First-principles data

Q: What does HISS give for the O interstitial near the amorphous Al2O3/bixbyite In2O3(001) interface (distance to interface 2 = 0.4 Å, in a-Al2O3, local coordination 2 Al + 1 In at q = +2, 4 Al at q = -2) (remark: one site in one model; the defect moves or rebonds away from this site; its depth differs with its charge; the same calculation in HSE06 missed its lab check)?
A: The ε(+1/0) above EV of bixbyite In2O3 is 1.59 eV and the ε(0/-2) above EV of bixbyite In2O3 is 3.01 eV.

Task: estimate the LAK on r2SCAN geometries result for cubic SrTiO3 (Pm-3m) with W on 6.25% of the Ti sites (1.0×10²¹ cm⁻³) (periodic array of neutral dopants, at the undoped r2SCAN lattice, no spin-orbit coupling) (remark: the same calculation in HSE06 missed its lab check).
Answer: m*_opt (undoped host, rigid bands, same electron concentration) 0.818 m0 and unscreened plasma energy Ep for an equal density of conduction electrons in the frozen band structure of the undoped crystal 1.88 eV

Task: estimate the optB86b-vdW on r2SCAN geometries result for dissolved Ir in Hf (P63/mmc) (remark: the same calculation in r2SCAN missed its lab check on differences between solutes).
Answer: equilibrium activation enthalpy of vacancy-assisted diffusion, with its most stable site as the zero of energy 3.08 eV

Task: estimate the HISS result for C on O's site next to interstitial H in α-Al2O3 (R-3c) (net spin 1 μB at charge 0 and 0 μB at charge -1) (remark: such values missed their lab check).
Answer: vertical emission energy for radiative electron capture at charge state 0 3.38 eV, vertical optical ionization energy, electron to the conduction band, initial charge state -1 6.75 eV, Eem^vert (h⁺ capture, initial q = -1) 2.70 eV and vertical optical transition energy for hole ionization at q = 0 6.07 eV

Q: What does HSE06 ΔSCF on r2SCAN geometries give for an O atom (neighbours Zn at 1.89 Å (which has 3 O), Zn at 1.96 Å (4 O), Zn at 2.00 Å (4 O), Zn at 2.04 Å (4 O); 2.74 Å from the defect) at an O vacancy (charge +2; the missing O was bonded to 1 In and 3 Zn; nearest metals Zn at 2.0 Å, Zn at 2.5 Å, In at 2.5 Å, Zn at 2.9 Å and Zn at 3.2 Å) in a-InGaZnO4 at a low density of 4.75 g/cm³ (remark: not checked against measurements; a learned potential made the glass; without the cell's charged background, about 0.2 eV higher per unit of positive charge)?
A: The O 1s binding energy relative to the average for oxygen in the defect-free film is 0.06 eV.

Q: What does HSE06 ΔSCF on r2SCAN geometries give for an O atom (neighbours In at 2.13 Å (which has 5 O), In at 2.16 Å (5 O), In at 2.20 Å (6 O), In at 2.42 Å (6 O); 3.38 Å from the defect) at an O vacancy holding two H (charge 0; as two H on metals; the missing O was bonded to 2 In and 1 Zn; nearest metals Zn at 2.0 Å, In at 2.2 Å, In at 2.5 Å, Zn at 2.7 Å and In at 3.5 Å) in amorphous In-Zn oxide (In:Zn = 5:1) (remark: not checked against measurements; a learned potential made the glass; includes a lasting rearrangement of the glass)?
A: The O 1s binding energy relative to the average for oxygen in the defect-free film is -0.10 eV.

Q: What does r2SCAN+rVV10 give for a C atom (in C6H5CoO; bonded to H, 2 C and Co; one of 5 alike) of the adsorbed product of the step CoCp(CO)2 → Co(C5H5)(CO)* + CO* on pristine TiN(100) (surface coverage 0.86 nm⁻²) (remark: the product may have lower forms)?
A: The bonded C–H distance is 1.08 Å, the internuclear distance of the carbon-carbon bond is 1.42 Å, the bonded C–Co distance is 2.12 Å and the height relative to the topmost heavy atom of the surface before adsorption is 3.5 Å.

Task: estimate the rev-vdW-DF2 result for As substituting for one Ru atom at a depth of 2.3 Å in Ru(10-11) (remark: this method missed its lab check on pure metals).
Answer: formation energy of substitutional As at the Ru site relative to AsH3(g) − 3/2 H2(g) and Ru(s) 0.24 eV and segregation energy ΔE_seg referenced to a like site 4.4 Å beneath the surface (negative values favour this site) 0.24 eV

Task: estimate the r2SCAN+rVV10 result for the band of the rock of CH3 bonded to C (mixed with the C-C stretch of CH3 bonded to C; the 3rd highest in wavenumber of 5 such; 5 modes per cell) at the reacting site after the step Si-H* + Mo(NtBu)2(NMe2)2 → Si-Mo(NtBu)2(NMe2)* + HNMe2 on Si(100)-(2×1), with one H on each dimer atom (1.2 nm² cell) (remark: not checked against measurements; the product may have lower forms).
Answer: IR intensity per cell with the field normal to the surface 0.1 km/mol

Q: What does ωB97M-V/SMD//B3LYP-D4 give for the first transition state in the aqueous oxidation of the Ge-Ge bond of Ge(OH)3-GeH3 (a cluster model of germanium) by H2O2 with NH3 (3 further explicit waters, etchant at 1 mol/L, its parts already together, multistep oxidation; at this point: Ge-O forms and H transfer)?
A: The Ge(central)–Ge(leaving) Wiberg index is 0.91, the intrinsic atomic orbital partial charge on the central germanium atom is 1.33 e, the leaving Ge atom charge (IAO) is 0.27 e and the Ge-O WBO (bond being formed) is 0.10.

Task: estimate the RPBE on r2SCAN geometries result for K_W substitutional defect in amorphous W4N (arithmetic mean over sites) (remark: not checked against measurements; a learned potential made the glass).
Answer: substitutional energy with respect to bulk potassium and bulk tungsten 6.03 eV

Q: What does ωB97M-V//r2SCAN+rVV10 give for the reaction C2H5* + H* → C2H6(g) (recombinative desorption) at two top atoms that face each other across a trough (Al-C2H5 and Sb-H) on AlSb (110) surface, otherwise clean (periodic surface cell, 1.61 nm²) (remark: not checked against measurements)?
A: The overall reaction energy, products separated is -0.46 eV, the energy of reaction to the adsorbed products (desorption not included) is -0.80 eV and the desorption energy E_des (gaseous product) is 0.34 eV.